Calculated properties

Rb2Ge2Se5 (P2_1/c) by vdW-DF-C09 -> ΔEf -0.74 eV per atom
V6CrGe (Pm-3) by MS1 (remark: doubtful: it includes the strain energy of another functional's geometry) -> ΔEf -0.17 eV per atom